{"formula": "Br6Cd2Sr", "sg": "C2/m", "xc": "r²SCAN+rVV10", "DOS effective mass m*_DOS (holes) [mₑ]": 3.1, "valence-band effective DOS at 300 K [cm⁻³]": 1.4e+20, "VB1–VB2 splitting [eV]": 0.01}